tungsten trioxide [R3c]
functional: DFT-r2SCAN
K0: 40 GPa
measured: WO3 (P21/c): bulk modulus 27 GPa

Ba3CaCe3ThAs8 [R-3m], temperature: 300
functional: r2SCAN+rVV10
r2SCAN BTE lattice thermal conductivity along c at 300 K: 5.31 W/(m K)